tetragonal Cu2WTe4 (space group P-42m); r2SCAN+rVV10 and r2SCAN; ν of the strongest IR band: 241 cm-1; absolute infrared intensity of the most intense band: 99.6 km/mol; total IR intensity: 157 km/mol; frequency of the highest polar LO mode: 249 cm-1
orthorhombic CaCl2 (space group Pnnm), p-type carriers; HSE06 with spin–orbit coupling; Seebeck coefficient at 600 K and a carrier concentration of 1e+18 cm⁻³: 822 μV K⁻¹; Seebeck coefficient at 600 K and a carrier concentration of 1e+19 cm⁻³: 624 μV K⁻¹; Seebeck coefficient at 600 K and a carrier concentration of 1e+20 cm⁻³: 427 μV K⁻¹; Seebeck coefficient at 600 K and a carrier concentration of 1e+21 cm⁻³: 240 μV K⁻¹
monoclinic Ge3AsP2 (space group C2/m), at a temperature of 300 K; r2SCAN+rVV10; ω at 50% κph accumulation (100 nm grains): 79 cm-1; ω at 90% κph accumulation (100 nm grains): 144 cm-1
tetragonal Ba2Mn2OSe2F2 (space group I4/mmm), at a temperature of 300 K; r2SCAN; a-axis κph within one 100 nm crystallite: 2.3 W/(m·K); grain-interior phonon thermal conductivity parallel to b at 100 nm grain size: 2.3 W/(m·K); κL along c in a single 100 nm grain: 1.1 W/(m·K)